Simulation summary

We ran DFT (r2SCAN) on Ga₄NP₂Bi (Pmm2, No. 25) and found that its electronic density of states near the Fermi level (within about 0.2 eV) is 0.201 states/eV per atom.
We ran DFT (PBEsol) on CaInAlCl4F2 (C2) (remark: doubtful) and found that its hole effective mass (harmonic mean over directions) is 2.056 m_0.
When SrCaMgGa (F-43m, No. 216) is calculated with DFT (PBEsol), the softest optical mode frequency at q = 0 (negative if unstable) is 83.89 1/cm, the total EPC strength λ is 0.640 and the electronic mean free path at T = 300 K is 3.900 nm.
When La₄Mg₃Ga (R-3m, No. 166) is calculated with PET-OMAD-S (machine-learned potential), the atomic volume is 28.6 Å^3/atom.
We ran DFT (r2SCAN) on V6SiAs (Pm-3) and found that its lattice parameter a is 4.693 Å, its mass density is 6.565 g/cc and its average nearest-neighbour interatomic distance is 2.379 Å.
When MgGa₂Se₂Te₂ (C2, No. 5) ((100)-plane biaxial strain: +2%, cell clamped out of plane) is calculated with DD-RSH-CAM, the calculated band gap is 2.51 eV.
We ran DFT (PBEsol) on K2SnWO6 (Fm-3m) and found that its νH is 0.244, its longitudinal sound velocity vl (polycrystalline) is 7.080 km/s, its shear sound speed (polycrystalline) is 4.119 km/s and its elastic Debye temperature θD is 583.1 K.
When AlB2-type ScZn₂ ((0001)-plane biaxial strain: -3%, cell clamped out of plane) is calculated with DFT-LDA, the softest optical mode frequency at q = 0 (negative if unstable) is 128.4 1/cm.